First-principles data

| Crystal | Method | Nearest-neighbor Pt distance at the lowest-energy site [Å] | Height above the topmost atom of the clean surface at the most stable adsorption site [Å] | QTAIM (Bader) charge at the minimum-energy site [e] | Size of the adatom's Hirshfeld spin moment at its lowest-energy binding site [Bohr magnetons] | Relative energy of the hcp site with respect to the fcc site [eV] |
|---|---|---|---|---|---|---|
| single Rh atom adsorbed on Pt(111) | r²SCAN+rVV10 | 2.49 | 1.83 | 0.27 | 1.25 | 0.099 |